First-principles data

| Compound | Symmetry | Method | Bulk modulus [GPa] |
|---|---|---|---|
| PtFeCo₃Ni₃ | P4mm, No. 99 | PET-OMat-S (machine-learned potential) | 187 |